Calculated properties

Q: What does r²SCAN give for Al4FeMnMo6C4 (space group Cm, no. 8) (+0.8% uniaxial strain along [010])?
A: The density of states within about 0.4 eV of the Fermi level is 0.456 states/eV per atom, the spin polarisation near the Fermi level is -17.20 % and the largest spin moment on one atom is 2.246 μB.

Task: estimate the GGA-PBEsol result for InBa2O3Br (space group P4/nmm, no. 129).
Answer: hole mass (harmonic mean over directions) 0.883 m_e, shear modulus (Hill average) 32.29 GPa, Young's modulus (Hill average) 82.26 GPa, elastic constant C11 118.2 GPa and elastic constant C12 67.08 GPa

Q: What does r²SCAN give for Au7CoSi2 (space group I4/mmm, no. 139) (remark: doubtful: the run may have ended in a false, metastable or unconverged electronic or spin state)?
A: The formation energy is 0.14 eV per atom.

Task: estimate the r2SCAN+D3(BJ) result for AlGaSe3 (space group Cmc21, no. 36) (+2% uniaxial strain along [001], other dimensions held).
Answer: mean electron effective mass 0.19 electron masses

Q: What does r²SCAN give for Bi2Sr5OS (space group P4/mmm, no. 123)?
A: The formation energy is -1.82 eV per atom.

Q: What does r²SCAN give for pyrochlore Mo2Y2O7 (+0.8% uniaxial strain along [001])?
A: The density of states within about 0.4 eV of the Fermi level is 0.222 states/eV per atom, the spin polarisation near the Fermi level is 99.97 %, the largest spin moment on one atom is 1.764 μB, the energy relative to the unstrained cell is 0.540 meV/atom and the uniaxial stress, positive in tension is 2.011 GPa.

Q: What does r²SCAN give for Ni7PtCoPd3 (space group Pmm2, no. 25)?
A: The density of states within about 0.4 eV of the Fermi level is 1.121 states/eV per atom, the spin polarisation near the Fermi level is -73.10 % and the largest spin moment on one atom is 2.157 μB.

Task: estimate the LDA result for Pt6FeCr (space group P4/mmm, no. 123).
Answer: formation energy -0.14 eV per atom